Calculated properties

With DFT (r2SCAN), we obtain for monoclinic Cu₄In₃AlO₈ [P2/m] (under uniaxial strain of -1% in the [001] direction) an energy relative to the unstrained structure of 1.015 meV atom⁻¹ and a tension-positive uniaxial stress of -2.387 GPa.
Calculations on wurtzite cadmium selenide [P6₃mc] (under uniaxial strain of +1% in the [0001] direction) with DFT (PBEsol) yield an energy relative to the unstrained structure of 0.470 meV atom⁻¹ and a tension-positive uniaxial stress of 0.603 GPa.
Calculations on rutile hafnium oxide (under uniaxial strain of +3.6% in the [100] direction) with PET-OMAD-S+D3(BJ) (machine-learned potential) yield an energy relative to the unstrained structure of 6.012 meV atom⁻¹ and a tension-positive uniaxial stress of 4.826 GPa.
Calculations on trigonal molybdenum sulfide selenide [P3̄m1] (-1.5% [112̄0] uniaxial strain, lateral dimensions fixed) with r2SCAN+D3(BJ) yield an energy relative to the unstrained structure of 3.135 meV atom⁻¹ and a tension-positive uniaxial stress of -3.347 GPa.